Computed values

According to r²SCAN, an In atom (bonded to 6 O; 3.58 Å from the defect) at interstitial H (charge +1; as a hydroxyl; nearest metals Zn at 2.4 Å, In at 2.6 Å, Ga at 2.6 Å, In at 2.8 Å and In at 2.9 Å) in amorphous InGaZnO4 (cooled at 270 K/ps) (remark: not checked against measurements; a learned potential made the glass; without the cell's charged background, about 0.2 eV higher per unit of positive charge; with the core hole its sign may differ) has an initial-state In 1s binding-energy shift (relative to its element's mean in the defect-free film) of -0.12 eV and an initial-state In 1s binding-energy shift (relative to the same atom without the defect) of 0.03 eV.